DFT results

reaction AlH3(N(CH3)3)(g) + 1/2 [RhCl(CO)2]2(g) → Rh(s) + AlCl(g) + N(CH3)3(g) + 2 CO(g) + 3/2 H2(g)
functional: CCSD(T) with measured sublimation enthalpies
reaction enthalpy at 298 K: 1.42 eV

the second transition state in the aqueous cleavage of the B-O bond of B(OH)2-OSi(OH)3 (a cluster model of borosilicate glass) by water (helped by NH3), 3 further explicit waters, etchant at 1 mol/L, associative path; at this point: B-O breaks
functional: ωB97M-V/SMD//B3LYP-D4
WBI(B–O_leaving): 0.27
IAO charge on the central B atom: 0.90 e
IAO charge on the leaving O: -0.99 e

dissociation step *Ru(CH2CHCH2)(CH2CCH2) → *Ru(CH2CHCH2) + *CH2CCH2 on the (0001) facet of Ru
functional: rev-vdW-DF2
remark: this method missed its lab check
transition-state energy relative to the adsorbed reactant: 0.44 eV

hexagonal tantalum nitride (P-6m2)
functional: r²SCAN
frozen-ion bulk modulus K (uniform strain): 361 GPa

RuAl (Pm-3m), free-standing 1.05 nm thick (110) film, 5 atomic layers, with 7.9 O atoms/nm² adsorbed in an ordered layer on the top face, 300 K, current along [001], by projection on atomic spheres
functional: r²SCAN
remark: magnetic here, unlike the bulk, perhaps spuriously; functionals differ widely on its moments
ballistic conductance projected onto the O adsorbate, normalized to the total: 1.2 %
relative contribution of atomic layer 1 from the top (aluminum and ruthenium) to the ballistic conductance: 19.1 %
relative contribution of atomic layer 2 from the top (aluminum and ruthenium) to the ballistic conductance: 20.5 %
relative contribution of atomic layer 3 from the top (aluminum and ruthenium) to the ballistic conductance: 16.0 %
relative contribution of atomic layer 4 from the top (aluminum and ruthenium) to the ballistic conductance: 21.2 %
relative contribution of atomic layer 5 from the top (aluminum and ruthenium) to the ballistic conductance: 22.0 %

the reaction Mo(CH2CHCH2)* + O* → Mo* + CH2CH(CH2)O* on Mo(321)
functional: optB88-vdW//rev-vdW-DF2
remark: the same calculation in rev-vdW-DF2 missed its lab check; the saddle is only one stage's, and another may be higher; DFT didn't follow the whole path
barrier height from the separately adsorbed reactants: 2.61 eV

amorphous Ga-Zn-O with Ga:Zn = 5:1, O atom (of a hydroxyl; neighbours Ga at 1.88 Å (which has 4 O), Ga at 2.00 Å (5 O); H at 0.975 Å; 0.97 Å from the defect) at interstitial H (charge -1; as a hydroxyl; nearest metals Ga at 2.4 Å, Ga at 2.6 Å, Ga at 2.6 Å, Ga at 2.8 Å and Zn at 2.8 Å)
functional: HSE06 on r2SCAN geometries
remark: such values missed their lab check; a learned potential made the glass; it may ionize in a larger cell; metals trap two of the electrons, and in HSE06 such forms are almost never as stable as charge +1; includes a lasting rearrangement of the glass
¹⁷O quadrupole coupling constant (C_Q): 7.19 MHz
η_Q: 0.62

wurtzite ZnO with 50% Mg on the cation sublattice, (0001) film, biaxial strain ε = +1%, one quasi-random cation arrangement in a Zn24Mg24O48 cell
functional: r2SCAN+rVV10
remark: this method missed its lab check
high-frequency relative permittivity ε_∞ perpendicular to c: 3.41
electronic contribution-only relative permittivity ε_∞,33, 3 ∥ c: 3.48